| crystal | case | method | remark | surface stress along the cell's 6.08 Å edge (positive if tensile) [N/m] | surface stress perpendicular to the cell's 6.08 Å edge (positive if tensile) [N/m] | magnitude of the shear surface stress along the cell's 6.08 Å edge [N/m] |
|---|---|---|---|---|---|---|
| a free-standing (100) film of 6 cation layers cut from β (C2/m) Ga2O3 | indexed on a 12.2 × 3.0 × 5.8 Å cell, 2×1 cell, with 1 × (3 O replaced by 2 N) on each face per 35 Å² cell | r2SCAN+rVV10 | not checked against measurements | 0.60 | -2.46 | 0.00 |